Simulation summary

Compound; Symmetry; Functional; Remark; Result; observed
NbTaC2; P3m1, no. 156; DFT-PBEsol; -; "density 11.26 g/cm³; mean distance to the nearest neighbour 2.216 Å; lattice constant a 3.145 Å; lattice constant c 15.39 Å; shortest distance from Nb to another atom 2.219 Å"; -
rutile-type CoF2; -; DFT-PBEsol; not the ground state; "density 4.738 g/cm³; mean distance to the nearest neighbour 1.986 Å; lattice constant a 4.640 Å; lattice constant c 3.156 Å; mean distance from the Co site to its 6 nearest neighbours 2.023 Å"; density 4.5 g/cm³, a = 4.7, c = 3.18 Å (rutile)
HgMgSe2; P3m1, no. 156; DFT-PBE; -; "density 5.514 g/cm³; mean distance to the nearest neighbour 2.636 Å; lattice constant a 4.350 Å; lattice constant c 7.037 Å; mean distance from the Hg site to its 4 nearest neighbours 2.696 Å"; -
Sn3PtS7Se; P3m1, no. 156; r2SCAN+rVV10; -; "density 5.265 g/cm³; mean distance to the nearest neighbour 2.538 Å; lattice constant a 3.649 Å; lattice constant c 23.38 Å; mean distance from the Pt site to its 6 nearest neighbours 2.414 Å"; -
GdLaO2Se; P3m1, no. 156; DFT-PBE; -; "density 6.905 g/cm³; mean distance to the nearest neighbour 2.489 Å; lattice constant a 4.008 Å; lattice constant c 7.039 Å; mean distance from the Se site to its 12 nearest neighbours 3.298 Å"; -
AlGaInSb3; P3m1, no. 156; DFT-PBEsol; -; "density 5.179 g/cm³; mean distance to the nearest neighbour 2.684 Å; lattice constant a 4.431 Å; lattice constant c 10.88 Å; mean distance from the Sb site to its 4 nearest neighbours 2.717 Å"; -
TaZrN2; P-6m2, no. 187; DFT (LDA); -; "density 11.46 g/cm³; mean distance to the nearest neighbour 2.202 Å; lattice constant a 3.021 Å; lattice constant c 5.505 Å; mean distance from the Zr site to its 6 nearest neighbours 2.264 Å"; -
C2GeSi5; Cm, no. 8; DFT-PBEsol; -; "density 3.259 g/cm³; mean distance to the nearest neighbour 1.910 Å; lattice constant a 7.073 Å; lattice constant b 7.038 Å; lattice constant c 4.856 Å; β of the conventional cell 91.86 °"; -
face-centered cubic Mg; -; DFT-PBE; -; "density 1.745 g/cm³; mean distance to the nearest neighbour 3.198 Å; lattice constant a 4.523 Å; mean distance from the Mg site to its 12 nearest neighbours 3.198 Å"; Mg (phase not stated): density 1.74 g/cm³ (hexagonal)
W4TaCN4; P-6m2, no. 187; DFT-PBE; -; "density 15.61 g/cm³; mean distance to the nearest neighbour 2.198 Å; lattice constant a 2.901 Å; lattice constant c 14.37 Å; mean distance from the W site to its 6 nearest neighbours 2.201 Å"; -
MoTaSSe3; P3m1, no. 156; PBE+D3(BJ); -; "density 7.606 g/cm³; mean distance to the nearest neighbour 2.521 Å; lattice constant a 3.319 Å; lattice constant c 12.49 Å; mean distance from the Ta site to its 6 nearest neighbours 2.575 Å"; -
BiBa2; I4/mmm, no. 139; DFT-PBEsol; -; "density 6.150 g/cm³; mean distance to the nearest neighbour 3.586 Å; lattice constant a 5.234 Å; lattice constant c 19.07 Å; mean distance from the Ba site to its first shell of neighbours 3.707 Å"; -